DFT results

| Compound | Case | Theory | Remark | Electron affinity [eV] |
|---|---|---|---|---|
| CrOCl | neutral V_Cl defect in a sheet, 24-atom host supercell | vdW-DF-C09 | doubtful | 4.8 |